Computed values

Task: estimate the DD-PBE0 on HSE06 geometries result for Cu on a lattice site (Cu_Si) in Si (charge +1, spin 1, about C3v symmetry, nucleus: Si with 3 Si at 2.34 to 2.38 Å and 1 Cu at 2.35 Å, 2.35 Å from the atom with the most spin, mean of 3 alike) (remark: the ground state is unsure).
Answer: site spin magnetisation (Voronoi-cell integration) 0.217 electrons